At the DD-RSH-CAM level, Ni_i in bixbyite indium oxide (No. 206) (remark: this charge state isn't settled) shows a distance between Ni and its nearest neighbor O in the +3 charge state of 1.93 Å and a distance between Ni and its nearest neighbor O in the +2 charge state of 2.08 Å.

According to DD-RSH-CAM, Ni_Sn in rutile tin dioxide has a distance between Ni and its nearest neighbor O in the +2 charge state of 1.80 Å, an off-center displacement of Ni (charge state +2) of 0.42 Å, a distance between Ni and its nearest neighbor O in the +1 charge state of 1.98 Å, an off-center displacement of Ni (charge state +1) of 0.00 Å, a distance between Ni and its nearest neighbor O in the -1 charge state of 2.02 Å and an off-center displacement of Ni (charge state -1) of 0.00 Å.